First-principles data

Formula, Symmetry, System, Method, Remark, Result
Po3AsP, P2/c, +1.5% biaxial strain parallel to (100), rev-vdW-DF2, -, strain-induced change in total energy 2.789 meV per atom; mean in-plane stress σ_∥ (positive = tensile) 0.936 GPa
CdTiSeO6, P-31c, -, DFT-PBEsol, -, effective mass of electrons 0.51 m_e
RhNi3Pd2, P4/mmm, -, PBEsol+DMFT, -, largest long-lived d-shell local moment in the paramagnetic state 0.602 Bohr magnetons; maximum equal-time d-shell moment 1.290 Bohr magnetons; effective mass enhancement 1.943
SrCd3Al2, P6/mmm, -, r²SCAN+SOC, -, density of states within about 0.2 eV of the Fermi energy 0.323 states/eV per atom
MgScAl6, P4/mmm, -, DFT-PBEsol, -, bulk modulus K 81 GPa
La2TiZnSb2O2, P-4m2, -, DFT-PBEsol, without LO-TO splitting, highest Γ-point phonon frequency 401 1/cm
ordered Al0.5Ga0.5In3N3P, Cm, -, DFT-PBEsol, -, E_form -0.1 eV atom⁻¹
ordered HgSnTe0.5S0.5Se, Cm, -, DFT-HSE06, doubtful: it includes the strain energy of another functional's geometry, E_form -0.2 eV atom⁻¹
DyAgSe2, R-3m, -, MACE-MPA-0 (machine-learned potential), -, volume 25 Å³ per atom
SrPbCo4C4, I422, -, PBEsol+DMFT, -, calculated band gap E_g 0.0 eV
Ru3CuGa4, R-3m, 4 GPa, DFT-r2SCAN, -, volume change -1.912 %
MgY2Ni9, R3m, "biaxially strained by +1.5% in the (10-10) plane, cell otherwise fixed", DFT-r2SCAN, doubtful, strain-induced change in total energy 6.118 meV per atom; mean in-plane stress σ_∥ (positive = tensile) 4.646 GPa
ordered LaZnSi0.25Ge0.75, C2, -, DFT-HSE06, -, density of states within about 0.4 eV of the Fermi energy 0.407 states/eV per atom
VRe, Imma, -, DFT-PBEsol, -, volume 14 Å³ per atom
ordered WAl0.5In0.5S4, C2/m, ordered C2/m structure with 100% unlike-atom pairs, rMS-RPBEl, -, directional harmonic mean hole mass ⟨1/m_h*⟩⁻¹ 0.422 m_e
Ca2CdO3, P-3m1, -, DFT-HSE06, -, E_form -2.4 eV atom⁻¹